First-principles data

| Formula | Space group | Functional | Energy of formation [eV/atom] | observed |
|---|---|---|---|---|
| TaCrC | P4/mmm | r2SCAN | -0.41 | - |
| TaNb2Te5 | C2/m | r2SCAN+rVV10 | -0.50 | - |
| Al2Te3 | P3m1 | r2SCAN+rVV10 | -0.49 | Al2Te3 (phase not stated): formation enthalpy -78 kcal/mol (298 K, combustion microbomb calorimetry) |
| CoMoF7 | P1 | r2SCAN+U+rVV10 | -2.52 | - |
| NbMnBe2 | R-3m | PBEsol | -0.07 | - |
| TiWN3 | R3m | r2SCAN | -0.98 | - |
| AgCuPdO2 | P-1 | r2SCAN | -0.48 | - |
| TaV2C2 | R-3m | r2SCAN | -0.57 | - |
| ScCr2As2 | P-3m1 | r2SCAN+rVV10 | -0.75 | - |
| Mn2GeSe5 | P3m1 | r2SCAN+rVV10 | -0.56 | - |
| Lu2Zn2O5 | C2/c | r2SCAN | -2.74 | - |
| Cu3InO6 | C2/m | r2SCAN | -0.89 | - |
| Fe8Ti3O18 | C2/m | r2SCAN+U | -2.14 | - |
| CuInXeBr4 | P-3 | r2SCAN+rVV10 | -0.68 | - |
| Mn2PdBi2 | Cm | r2SCAN+rVV10 | -0.18 | - |
| NiSc2SbO6 | I2_12_12_1 | r2SCAN+U+rVV10 | -2.60 | - |